First-principles data

## Al4PtSr (space group No. 63)
r2SCAN results
mean Bader charge (Sr): 1.25 e
mean Bader charge (Pt): -4.18 e
mean Bader charge (Al): 0.73 e

## Al2Pt9Sb (space group No. 123)
r2SCAN results
mean Bader basin volume (Pt): 17.6 Å³
mean Bader basin volume (Al): 5.2 Å³
mean Bader basin volume (Sb): 14.8 Å³

## BiY2Sb (space group No. 141)
r²SCAN+rVV10 results
elastic constant (C11): 153 GPa
elastic constant (C12): 18.0 GPa
elastic constant (C13): 18.0 GPa
elastic constant (C33): 153 GPa
elastic constant (C44): 26.6 GPa
elastic constant (C66): 26.4 GPa

## K2Am2Ti3O10 (space group Fmm2)
r2SCAN results
effective density of valence states at 300 K: 2.2e+20 per cm³
distance to the next valence band of its spin: 0.00 eV
distance to the valence top of the other spin: 1.47 eV